Simulation summary

rutile (TiO2), Al-Mg pair (AlTi–MgTi), charge 0, spin 1/2, about C1 symmetry, nucleus: Ti with 6 O at 1.79 to 2.23 Å, 2.23 Å from the atom with the most spin by r2SCAN on HSE06 geometries (remark: a lower, rearranged state exists; in a test radical the isotropic part was over 25% off the all-electron value) → isotropic hyperfine parameter a for ⁴⁷Ti 1.37 MHz, axial component of the ⁴⁷Ti hyperfine tensor, (A∥ − a_iso)/2 -0.07 MHz